Calculated properties

WC gives niobium carbide (Nb$_3$C$_2$) (space group P4/mbm, #127) a density of states within about 0.2 eV of the Fermi energy of 0.457 states/eV per atom.

TASK predicts that HCl (space group Fm-3m, #225) (at 1.5 GPa) has a density of states within about 0.2 eV of the Fermi energy of 0.258 states/eV per atom and a Fermi velocity averaged over the Fermi surface of 2.973 10⁵ m/s.

BLYP gives Hf7AlN2 (space group Fm-3m) a density of states within about 0.2 eV of the Fermi energy of 0.884 states/eV per atom.

DFT-HSE06 gives the Ca-Au-Zn compound CaAuZn$_3$ (space group I4mm, #107) a density of states within about 0.2 eV of the Fermi energy of 0.398 states/eV per atom.

HISS predicts that V$_2$CSb (space group P6$_3$/mmc, #194) (on the lattice of Ti2CSb) has a density of states within about 0.2 eV of the Fermi energy of 0.488 states/eV per atom.

DFT-r2SCAN gives the Ta-Ir-Cd compound Ta$_4$IrCd$_3$ (space group Pmmm, #47) a density of states within about 0.2 eV of the Fermi energy of 0.471 states/eV per atom.

DFT-PBEsol predicts that TiAl3-type TaPd$_3$ (+1.6% uniaxial strain along [100]) has a density of states within about 0.2 eV of the Fermi energy of 0.363 states/eV per atom, a Fermi velocity averaged over the Fermi surface of 5.230 10⁵ m/s, an energy relative to the unstrained structure of 1.987 meV atom⁻¹ and a stress along the uniaxial loading direction (positive for tension) of 2.777 GPa.

DFT-PBEsol predicts that TaRuCo (space group P63/mmc) (remark: doubtful: the average over energy may be far from the value at the Fermi level itself, and can even change the other way) has a density of states within about 0.2 eV of the Fermi energy of 0.661 states/eV per atom.

r²SCAN+rVV10 gives ε-Ni$_3$N (+2% biaxial strain in the (10-10) plane) a density of states within about 0.2 eV of the Fermi energy of 0.580 states/eV per atom.

DFT-r2SCAN gives tantalum platinum germanide (TaPt$_6$Ge) (space group P4/mmm, #123) a density of states within about 0.2 eV of the Fermi energy of 0.559 states/eV per atom, a Voigt–Reuss–Hill shear modulus of 66.10 GPa, a VRH-averaged elastic modulus E of 181.6 GPa, an elastic stiffness coefficient c$_{11}$ of 338.1 GPa, an elastic stiffness coefficient c$_{12}$ of 200.4 GPa and an elastic stiffness coefficient c$_{13}$ of 190.5 GPa.

DFT-r2SCAN gives L12 NbAl$_3$ a density of states within about 0.2 eV of the Fermi energy of 0.500 states/eV per atom and a Fermi velocity averaged over the Fermi surface of 5.589 10⁵ m/s.

PBEsol+SOC gives samarium iridium boride (SmIr$_3$B) (space group Pm-3m, #221) a density of states within about 0.2 eV of the Fermi energy of 2.139 states/eV per atom, a max. atomic spin moment m$_s$ of 5.093 μB and a largest magnitude of the atomic orbital moment μ$_L$ of 2.027 μB.

DFT-r2SCAN predicts that indium selenide (In$_4$Se$_3$) (space group R-3m, #166) (on the lattice of Bi4Se3) has a density of states within about 0.2 eV of the Fermi energy of 0.323 states/eV per atom.

HSE06+D3(BJ) predicts that Zr$_3$Se$_2$Te$_4$ (space group P-3m1, #164) (-2.25% biaxial strain in the (0001) plane) has a density of states within about 0.2 eV of the Fermi energy of 0.229 states/eV per atom and a mean in-plane stress (negative in compression) of -2.290 GPa.

rev-vdW-DF2+SOC gives TaW2 (space group Fd-3m) a density of states within about 0.2 eV of the Fermi energy of 0.946 states/eV per atom.

DFT-r2SCAN gives Ga5As4Sb (space group R-3m) (remark: doubtful) a density of states within about 0.2 eV of the Fermi energy of 0.486 states/eV per atom.

DFT-r2SCAN predicts that strontium palladium gallium phosphide (SrPd$_2$GaP) (space group I4mm, #107) has a density of states within about 0.2 eV of the Fermi energy of 0.536 states/eV per atom.

BLYP predicts that HfFeMg4 (space group F-43m) (remark: not the ground state) has a density of states within about 0.2 eV of the Fermi energy of 0.717 states/eV per atom, a spin polarization near the Fermi level of 2.89 % and a max. atomic spin moment m$_s$ of 2.451 μB.

DFT-PBEsol predicts that manganese iron magnesium nitride (MnFe$_2$MgN) (space group P4/mmm, #123) (+2% biaxial strain in the (001) plane, other dimensions held) has a density of states within about 0.2 eV of the Fermi energy of 0.834 states/eV per atom, a spin polarization near the Fermi level of -36.85 %, a max. atomic spin moment m$_s$ of 1.616 μB, a MAE per atom (> 0 for easy axis) of -0.028 meV atom⁻¹, a magnetocrystalline anisotropy energy density (positive for an easy axis) of -0.396 MJ/m³ and an orbital part of the moment on the most strongly magnetic element of 0.035 μB.

DFT-r2SCAN gives strontium phosphide (SrP$_6$) (space group Pm-3m, #221) a density of states within about 0.2 eV of the Fermi energy of 0.374 states/eV per atom.

DFT-PBEsol gives antiperovskite La3InN (space group Pm-3m) (+4.5% biaxial strain in the (001) plane) a density of states within about 0.2 eV of the Fermi energy of 0.548 states/eV per atom, an energy relative to the unstrained structure of 45.49 meV atom⁻¹ and a mean in-plane stress (negative in compression) of 5.732 GPa.

rev-vdW-DF2 predicts that the Sr-Mg-Cu compound SrMg$_2$Cu$_2$ (space group I4/mmm, #139) has a density of states within about 0.2 eV of the Fermi energy of 0.554 states/eV per atom.

DFT-r2SCAN predicts that AuAg2Se2 (space group C2/m) (on the lattice of AuAg2S2) has a density of states within about 0.2 eV of the Fermi energy of 0.168 states/eV per atom.

DFT-HSE06 predicts that MnCr2GeSe6 (space group R3) has a density of states within about 0.2 eV of the Fermi energy of 0.192 states/eV per atom, a spin polarization near the Fermi level of 18.99 % and a max. atomic spin moment m$_s$ of 4.395 μB.